Compound; Method; Remark; Reaction energy with each species adsorbed separately [eV]
the reaction Al(N(CH3)3)* → Al* + N(CH3)3* on Al-terminated D023-ZrAl3(110); RPBE//rev-vdW-DF2; this method puts whole depositions too far uphill; -0.18
the reaction CH3CCH* → CH2CCH* + H* on Al/Cu-terminated η2-CuAl(001) (axes b < c < a); optB88-vdW//rev-vdW-DF2; not checked against measurements; 0.25